r2SCAN+rVV10 predicts that Rb2LiCl3 [Cmcm] has an E_f of -2.23 eV per atom.

r²SCAN predicts that ThAu2Ge2 [I4/mmm] has an E_f of -0.47 eV per atom.

r2SCAN+rVV10 gives NH4PO3 [P2_12_12_1] an E_f of -1.34 eV per atom.

r2SCAN+rVV10 gives K2AgSnCl8 [P-1] an E_f of -1.42 eV per atom.

r²SCAN predicts that Ca2Ni3Rh [R-3m] has an E_f of -0.24 eV per atom.

r²SCAN predicts that ZrAgSn [Pnma] has an E_f of -0.31 eV per atom.

r²SCAN gives Ba3AgZn2 [P4/mmm] an E_f of -0.18 eV per atom.

r²SCAN gives NbCoRu2 [P4/mmm] an E_f of -0.11 eV per atom.

r2SCAN+U gives MnVF4 [P2_1/c] an E_f of -2.97 eV per atom.

r²SCAN gives Sc8IrAu2 [C2/m] an E_f of -0.63 eV per atom.

r²SCAN gives NiPd2Pt [P4/mmm] an E_f of -0.02 eV per atom.

r2SCAN+rVV10 predicts that Rb2Cd2PdBr8 [C2/m] has an E_f of -1.18 eV per atom.

r²SCAN predicts that Na2Cr2US6 [C2/m] has an E_f of -1.40 eV per atom.

r2SCAN+U+rVV10 predicts that FrTiI3 [C2/m] has an E_f of -1.34 eV per atom.

r²SCAN predicts that LiAg2AsS4 [I-42m] has an E_f of -0.40 eV per atom.

r²SCAN gives Pd7SnP2 [I4/mmm] an E_f of -0.52 eV per atom.

r2SCAN+U predicts that CsLaCuF6 [Imma] has an E_f of -3.26 eV per atom.

r²SCAN predicts that La2Au3Sn6 [I4mm] has an E_f of -0.53 eV per atom.

r²SCAN predicts that TaFePt2 [P4/mmm] has an E_f of -0.52 eV per atom.

r2SCAN+rVV10 predicts that C22H22CoN8O6S2 [P-1] has an E_f of -0.23 eV per atom.

r²SCAN gives KIn4S5Cl [P2_1/m] an E_f of -1.02 eV per atom.

r²SCAN predicts that CsHg4I [F-43m] has an E_f of -0.50 eV per atom.

r2SCAN+rVV10 gives UTe2Br2 [P-1] an E_f of -1.13 eV per atom.

r²SCAN gives CuAg2Zn3 [C2/m] an E_f of -0.01 eV per atom.